Computed values

A (100) slab of tetragonal double perovskite Sr2GaSbO6 was studied in G0W0 from r2SCAN, with the vacuum from r2SCAN, where its ionisation energy by G0W0 equals 8.38 eV and its electron affinity by G0W0 equals 4.54 eV.